MoWIr6Ge8 (#146); MACE-MPA-0 (machine-learned potential); heat of formation: -0.14 eV atom⁻¹
CdNi5 (#189); DFT (PBEsol); heat of formation: 0.11 eV atom⁻¹
HfTeSe4 (#10); hybrid DFT (HSE06) (remark: doubtful: it includes the strain energy of another functional's geometry); heat of formation: -0.72 eV atom⁻¹
Cu2Zn2SSe3 (#65); hybrid DFT (HSE06) (remark: doubtful: it includes the strain energy of another functional's geometry); heat of formation: -0.27 eV atom⁻¹
TaTi2C (#65); MS2 (remark: doubtful: it includes the strain energy of another functional's geometry); heat of formation: -0.39 eV atom⁻¹
Pb2HgSSe2 (#107); PET-OMAD-S (machine-learned potential); heat of formation: -0.37 eV atom⁻¹
Co2PtSiGe (#38); DFT (PBEsol); heat of formation: -0.21 eV atom⁻¹
RbMgAuTe2 (#67); hybrid DFT (HSE06) (remark: doubtful: it includes the strain energy of another functional's geometry); heat of formation: -0.87 eV atom⁻¹
C10H12P2O4 (P-1); r²SCAN+D3(BJ); heat of formation: -0.29 eV atom⁻¹
Ga2In2P3As (I-4m2); hybrid DFT (HSE06); heat of formation: -0.38 eV atom⁻¹
Pb4CdTe5 (Immm); PET-OMat-S (machine-learned potential); heat of formation: -0.38 eV atom⁻¹
Ta2In2C (R-3m); PET-OMAD-S (machine-learned potential); heat of formation: -0.38 eV atom⁻¹
SnSiO3 (#63); vdW-DF (remark: doubtful: it relaxed to a cell whose proportions differ from the given one's by over 8%); heat of formation: -1.92 eV atom⁻¹
HfTiN2H2 (P4mm); DFT (PBEsol); heat of formation: -0.91 eV atom⁻¹
CoPtNi2Si4 (#38), ordered Amm2 structure with 50% unlike-atom pairs; hybrid DFT (HSE06) (remark: doubtful: it includes the strain energy of another functional's geometry); heat of formation: -0.33 eV atom⁻¹
Sc2RhCoGa4 (#38); DFT (r2SCAN); heat of formation: -0.67 eV atom⁻¹